* MgZn3Te4 [P3m1], (11-20) surface, 10.8 Å film: DFT-LDA electron affinity (EA) 3.6 eV
* Mg2Zn3Se4Te [R3m], (11-20) surface, 8.2 Å film: WC electron affinity (EA) 3.5 eV
* SrAuSbTe3 [P21/m], (010) surface, 4.4 Å film: r2SCAN meta-GGA electron affinity (EA) 4.1 eV
* NaLaSe<sub>2</sub>(10-10) slab [R-3m], film thickness 12.5 Å: TASK electron affinity (EA) 1.8 eV
* MgBi<sub>2</sub>F<sub>12</sub> [P-1], freestanding sheet, 1-layer slab: r2SCAN+D3(BJ) electron affinity (EA) 7.6 eV
* LuBiO<sub>3</sub>(11-20) slab [R3c], film thickness 5.9 Å: r2SCAN+D4 electron affinity (EA) 1.8 eV
* Cd2ZnS3 [Pmn21], (100) surface, 8.0 Å film: HSE03 electron affinity (EA) 3.8 eV
* Zn₃SSeTe [Imm2], (100) surface plane, 10.1 Å film: r2SCAN meta-GGA electron affinity (EA) 3.5 eV
* MnHfF<sub>6</sub>(10-10) slab [R-3], film thickness 8.3 Å: DFT (PBEsol) electron affinity (EA) 4.1 eV
* Ga<sub>2</sub>AlNP<sub>2</sub>(100) slab [I-4m2], film thickness 7.3 Å: DFT (PBEsol) electron affinity (EA) 4.5 eV
* KAuCl₂ [C2/m], (100) surface plane, 16.3 Å film: HSE06 hybrid DFT electron affinity (EA) 2.3 eV
* HgPF<sub>6</sub>Br [P1], freestanding sheet, 2L: PBEsol+D3 (remark: doubtful) electron affinity (EA) 9.8 eV
* TlHfS2F [P21/m], (010) surface, 12.7 Å film: HISS+SOC electron affinity (EA) 3.9 eV
* Mg<sub>2</sub>MnGaN<sub>4</sub>(010) slab [Pmn2<sub>1</sub>], film thickness 11.4 Å: HSE06 hybrid DFT electron affinity (EA) 2.9 eV
* MgTlO<sub>6</sub>I(11-20) slab [P312], film thickness 5.2 Å: DFT (PBEsol) electron affinity (EA) 6.0 eV
* ReSeTe, freestanding sheet: HSE06 hybrid DFT electron affinity (EA) 3.6 eV
* Pb<sub>3</sub>CdSSe<sub>3</sub>(010) slab [Cm], film thickness 4.2 Å: DFT (PBEsol) electron affinity (EA) 3.2 eV
* CsO<sub>4</sub>Br(001) slab [I4<sub>1</sub>/amd], film thickness 7.4 Å: r2SCAN+D3(BJ) electron affinity (EA) 3.1 eV
* TeAsCl [P6<sub>3</sub>mc], freestanding sheet, 2L: r2SCAN+D3(BJ) (remark: doubtful) electron affinity (EA) 6.8 eV
* Cs<sub>2</sub>PbF<sub>2</sub>Cl<sub>2</sub>(100) slab [I4/mmm], film thickness 9.7 Å: HSE06 hybrid DFT electron affinity (EA) 1.0 eV
* As<sub>2</sub>OS<sub>2</sub> [P1], freestanding sheet, 1-layer slab: r2SCAN+D3(BJ) electron affinity (EA) 3.7 eV
* Cd<sub>2</sub>SnS<sub>2</sub>Se(11-20) slab [P3m1], film thickness 7.9 Å: HSE06 hybrid DFT electron affinity (EA) 3.6 eV
* Sr<sub>2</sub>La<sub>2</sub>O<sub>5</sub>(001) slab [Cmce], film thickness 10.2 Å: SOGGA electron affinity (EA) 1.3 eV
* CuIn<sub>2</sub>Se<sub>3</sub>Cl(010) slab [Cm], film thickness 10.2 Å: TM electron affinity (EA) 4.4 eV